Simulation summary

When IrCaSi3 in I4mm is calculated with DFT-r2SCAN, the absolute value of eQV_zz/h at the iridium nucleus is 163 MHz and the highest nuclear quadrupole resonance frequency of iridium is 81.4 MHz.
When Ga3Y2 in Cmcm is calculated with DFT-r2SCAN, the DOS at E_F is 0.41 per eV per atom and the unenhanced Sommerfeld coefficient γ is 4.85 mJ/(mol K²).
We ran HSE06 + spin-orbit coupling on hole carriers in SrO2 in C2/c and found that its maximum PF/τ at 600 K is 39 ×10¹⁰ W/(m K² s) and its maximum PF/τ at 900 K is 40 ×10¹⁰ W/(m K² s).
When GeIrS in P21/c is calculated with DFT-r2SCAN, the iridium electric field gradient (V_zz) is 17.0 ×10²¹ V/m² and the quadrupole asymmetry parameter for iridium is 0.27.
When SnAgAsTe3 in P21/m is calculated with r2SCAN + spin-orbit coupling (remark: The undoped crystal's own electrons and holes change the coefficient by 10 μV/K or more up to 10¹⁹ per cm³ at 600 K and up to 10²⁰ at 900 K, and the second set's often at heavier doping and lower temperature too. Those values, of which some even have their sign reversed, hang on the gap, and on giving electrons and holes the same relaxation time. r2SCAN usually makes a gap too narrow. HSE06 gives these bands a gap of 0.53 eV), the undoped Seebeck coefficient at 600 K is -89 uV/K and the undoped Seebeck coefficient at 900 K is -92 uV/K.
When Si on Al's site in Ba3Al2F12 in Pnnm (in the growth that favours it most) is calculated with r2SCAN with HSE06 band edges, the ΔE_f(q = +1) with the Fermi energy at the VBM is -4.85 eV, the ΔE_f(q = 0) with the Fermi energy at the VBM is 3.02 eV and the ΔE_f(q = -1) with the Fermi energy at the VBM is 9.33 eV.
We ran r2SCAN + spin-orbit coupling on VNi2Pd in I4/mmm and found that its anisotropy constant K is 0.087 MJ/m³ and its magneto-crystalline anisotropy energy E_MCA is 0.026 meV per magnetic atom.
When a CrSi/AlGaSb2(001) Schottky contact is calculated with DFT-r2SCAN, the specific interface energy γ_i is 1.38 J m-2.